AsIn, Nb_In, charge +1, 1 unpaired electron by r²SCAN -> distance from Nb to As (the 4 nearest As) 2.53 Å